First-principles data

Calculations on a neutral Cs vacancy in rock-salt CsF (Fm-3m) (32-atom cell) with GGA-PBEsol yield an average outward breathing displacement of the defect's nearest neighbours of 0.182 Å and a maximum host-atom displacement of 0.183 Å. Calculations on the ordered Hf0.25Ti0.75(110) surface (Pmmm, #47) (film thickness 4.9 Å) with GGA-PBE yield an E_vac − EF of 4.03 eV. With PBE0@PBE, we obtain for the (101) face of Bi2O2Se (bismuth oxyselenide) (I4/mmm, #139) (film thickness 11.2 Å) a conduction band minimum below the vacuum level of 2.78 eV. With PET-OMat-S+D3(BJ) (machine-learned potential), we obtain for Hf substituting for Sn in Sn2PtSe6 (P-3m1) (1 in 8) a substitution energy of -2.44 eV. With DFT-LDA, we obtain for the ordered Si0.5Ge0.5(11-20) surface (R-3m, #166) (4.0 Å slab, dangling bonds saturated with H) a conduction band minimum below the vacuum level of 3.07 eV. With r2SCAN meta-GGA, we obtain for the ordered Hf0.5Ti0.5GeSi(110) surface (F222, #22) (film thickness 6.4 Å) a surface energy per unit area of 1.54 J/m2. With BLYP, we obtain for W2MoSi6 (Fmmm) a mean density of states in a window of roughly ±0.4 eV centred on EF of 0.135 states/eV per atom. Calculations on the point defect Si_As in wurtzite aluminum arsenide (P6_3mc, #186) (substituted fraction x = 1/24) with r2SCAN meta-GGA yield a substitution energy of 2.55 eV. With GGA-PBE, we obtain for the (0001) surface of AuAg2 (P-3m1) (14.5 Å film) a surface energy per unit area of 0.80 J/m2. Calculations on TiAu4 (I4/m, #87) with DFT-LDA yield a mean density of states in a window of roughly ±0.2 eV centred on EF of 0.721 states/eV per atom. With DFT-LDA, we obtain for the point defect As_Se in ZrSeTe (P-3m1, #164) (substituted fraction x = 1/8) (remark: doubtful: it includes the strain energy of another functional's geometry) a substitution energy of 1.55 eV. Calculations on the NiAs-type nickel(II) sulfide(10-10) surface (film thickness 11.8 Å) with GGA-PBEsol yield an E_vac − EF of 5.38 eV. With GGA-PBEsol, we obtain for the point defect Zr_Hf in HfMoN2 (P3m1, #156) (substituted fraction x = 1/9) a mean density of states in a window of roughly ±0.4 eV centred on EF of 0.542 states/eV per atom. Calculations on a nanosheet of ZrVAs2Cl2 (Pm, #6) (1 monolayer) with DFT-LDA (remark: doubtful: it includes the strain energy of another functional's geometry) yield a heat of formation of -0.76 eV per atom. With GGA-PBEsol, we obtain for the point defect H_i⁰ in HfTaC2 (R-3m, #166) (supercell size: 28 atoms) a mean density of states in a window of roughly ±0.4 eV centred on EF of 0.260 states/eV per atom. Calculations on the point defect N_i⁰ in Al2NP (R3m, #160) (28-atom supercell, +0.75% in-plane biaxial strain, (0001)-oriented in the ordered crystal's frame) with GGA-PBE yield a maximum host-atom displacement of 1.239 Å. With GGA-PBEsol, we obtain for the rock-salt hafnium carbide(001) surface (film thickness 11.4 Å) a mean density of states in a window of roughly ±0.2 eV centred on EF of 0.147 states/eV per atom. With DFT-LDA, we obtain for the PtNiSi2(010) surface (Pmc2_1, #26) (film thickness 5.9 Å) a mean density of states in a window of roughly ±0.2 eV centred on EF of 0.614 states/eV per atom. With r2SCAN meta-GGA, we obtain for a (111) surface slab of Be2B (diberyllium boride) (~11 Å thick, outermost Be replaced by Mn) a mean density of states in a window of roughly ±0.2 eV centred on EF of 0.365 states/eV per atom, a spin polarization near the Fermi level of -35.34 % and a max. atomic spin moment ms of 3.324 Bohr magnetons. With GGA-PBE, we obtain for the point defect Se_Cl in RbCl (rubidium chloride) (R-3m, #166) (+1% biaxial strain in the (111) plane, 1/16 doping) (remark: doubtful) a max. atomic spin moment ms of 0.737 Bohr magnetons. Calculations on the point defect V_Fe⁰ in FeAl6 (Cmcm, #63) (28-atom cell, Al-rich growth conditions) with GGA-PBEsol yield a defect formation energy of 1.17 eV. Calculations on ordered In0.5Ga0.5As0.75Sb0.25 (R3m, #160) with PET-MAD-S 1.6 (machine-learned potential) yield a second-order elastic constant C44 of 25.37 GPa, a Hill-averaged Poisson ratio of 0.276, a theoretical Vickers hardness (Hv, empirical model) of 4.371 GPa, an aggregate compressional wave velocity VP of 4.137 km/s, a polycrystalline shear wave velocity of 2.300 km/s and an elastic-constant Debye temperature TD of 253.7 K. Calculations on the point defect Fe_Zn (site 2 of 4) in ordered Mg0.5Zn0.5O (Cm, #8) (with 25% iron) with r2SCAN meta-GGA yield a M_tot per cell of 4.041 Bohr magnetons and a max. atomic spin moment ms of 3.578 Bohr magnetons. With HSE06@PBE, we obtain for the (11-20) surface of Cd3ZnSe4 (P3m1) (4.2 Å film) an ionisation energy of 6.54 eV. With DFT-LDA, we obtain for the (10-10) face of RbC8 (rubidium graphite) (P6/mmm, #191) (film thickness 8.5 Å) an average nearest-neighbor distance of 1.580 Å, a separation of the film's two opposite outermost atomic planes of 9.089 Å and a minimum interatomic distance of 1.414 Å. Calculations on the Si2GeN4(010) surface (P2_1/m, #11) (film thickness 6.0 Å) with PBE+D3 yield a conduction band minimum below the vacuum level of 4.71 eV. Calculations on Au substituting for Ru in TaRuCoAl (P4mm) (1 in 8) with GGA-PBEsol yield a unit-cell parameter a of 3.060 Å, a c-axis lattice parameter of 5.878 Å, a doped-site bond distance d_avg, averaged over the 14 nearest neighbours of 2.866 Å and a volumetric strain based on volume per atom of 0.918 %. With r²SCAN+SOC, we obtain for TaNbCN (Pmm2, #25) a mean density of states in a window of roughly ±0.4 eV centred on EF of 0.499 states/eV per atom. Calculations on the (110) face of Rh (rhodium metal) (film thickness 13.4 Å) with PET-OMAD-S (machine-learned potential) yield a surface energy per unit area of 2.66 J/m2. With WC, we obtain for K2Na2AsCl (Pmn21) a V/N of 29.3 Å³ per atom. With DFT-LDA, we obtain for Ti2CSi (Imm2, #44) (remark: doubtful: it includes the strain energy of another functional's geometry) a heat of formation of -0.54 eV per atom. Calculations on SnSiO4 (C2221) with HSE06@PBE yield a calculated minimum direct energy gap of 4.840 eV.